1. LaUS3 in No. 62: DFT (r2SCAN) Vzz(La) -8.97 ×10²¹ V/m², asymmetry parameter of the electric field gradient at La 0.13, magnitude of the La quadrupole coupling constant 44.7 MHz, highest La NQR frequency 9.56 MHz